DFT results

orthorhombic Au₄CuGa (Cmmm), (010) face, 16.3 Å film
functional: DFT-r2SCAN
E_vac − EF: 4.85 eV

tetragonal Zr₂TaGe₂ (P4/mbm), (100) face, 6.9 Å film
functional: DFT-PBEsol
surface energy per unit area: 2.55 J/m^2

tetragonal YCuSb₂ (P4/nmm), (100) face, 10.6 Å film
functional: rev-vdW-DF2
remark: doubtful: it includes the strain energy of another functional's geometry
surface energy per unit area: 0.96 J/m^2

tetragonal Na₂TlPS₄ (I4̄2m), (100) face, 10.6 Å film
functional: DFT-HSE06
calculated VBM–CBM gap: 3.32 eV

orthorhombic Mn₂Fe₂Co (Fmmm), (010) face, 3.9 Å film
functional: SOGGA
remark: doubtful: it includes the strain energy of another functional's geometry
surface energy per unit area: 2.94 J/m^2

CaRh3GaGe (P-6m2), Li substituting for Ga, 1 in 6
functional: r²SCAN+rVV10
substitutional energy: 1.71 eV

tetragonal La₂MnIr₃Si₄ (P4̄m2)
functional: DFT-r2SCAN
cell length a: 4.207 Å
c-axis lattice parameter: 10.09 Å

orthorhombic InAlN₂ (Pna2₁), (100) face, 8.6 Å film
functional: DFT-r2SCAN
electron affinity χ: 4.08 eV

Ti4Cu2O (Fd-3m), Cd substituting for Ti (6-fold site), 1 in 16
functional: SOGGA11
average DOS within approximately ±0.4 eV of the Fermi level: 1.023 states/eV per atom
total magnetization of the cell: 0.002 μ_B
maximum site-projected spin moment: 0.000 μ_B

tetragonal Fe₂NiAs (I4/mmm), (100) face, 7.0 Å film
functional: DFT-r2SCAN
remark: doubtful
spin polarization P close to the Fermi level: -19.02 %

tetragonal Mg₃VRh₄ (P4/mmm), (110) face, 4.3 Å film
functional: DFT-r2SCAN
average DOS within approximately ±0.2 eV of the Fermi level: 0.656 states/eV per atom
spin polarization P close to the Fermi level: 11.87 %
maximum site-projected spin moment: 0.400 μ_B

monoclinic Ga₄SbAs₃ (Cm)
functional: HISS
calculated VBM–CBM gap: 0.81 eV
expt.: GaAs0.75Sb0.25 (alloy, F-43m): band gap = 1.08 eV (film, 300 K, photoemission)

tetragonal Mg₃MnO₄ (I4/mmm)
functional: rigid-ion Morse (force field)
remark: not the ground state
volume: 9.9 Å3/atom

orthorhombic Zn₄N₂HF (F222)
functional: DFT-r2SCAN
energy relative to the composition-weighted average of Zn₂NF and Zn₂NH in their I41/amd forms: 10.15 meV/atom

tetragonal SrHfIr₂Al (I4̄m2), neutral Hf-site vacancy, 25-atom cell, from the pure elements
functional: DFT-HSE06
remark: doubtful: it includes the strain energy of another functional's geometry
E_f: 3.39 eV

rhombohedral CsLaS₂ (R3̄m), As on the S site, 1 in 14
functional: DFT-r2SCAN
total magnetization of the cell: 0.999 μ_B
maximum site-projected spin moment: 0.337 μ_B